crystal  symmetry  system  functional  remark  ¹⁷O CQ [MHz]  spin-up minus spin-down electron count in the atom's Voronoi cell [electrons]
quartz (SiO₂)  P3₂21  Fᵢ–Hᵢ, charge -1, spin 1/2, about C1 symmetry, nucleus: O with 2 Si at 1.60 to 1.70 Å, 2.29 Å from the atom with the most spin  r²SCAN on HSE06 geometries  this charge is never the stable one  -4.73  0.052
monoclinic HfO₂  -  Si_Hf–V_Hf, charge -3, spin 1/2, about C1 symmetry, nucleus: O with 2 Hf at 2.11 to 2.21 Å, with the most spin  r²SCAN on HSE06 geometries  -  -14.4  0.842